Calculated properties

With r2SCAN on r2SCAN+rVV10 cells, we obtain for the amorphous form of SrTiO₃ (remark: a learned potential made the glass) a static dielectric constant of 15.32 and an electronic dielectric constant of 3.80.

With r2SCAN on r2SCAN+rVV10 cells, we obtain for amorphous Ta3N5 (remark: a learned potential made the glass) a static dielectric constant of 42.15 and an electronic dielectric constant of 8.98.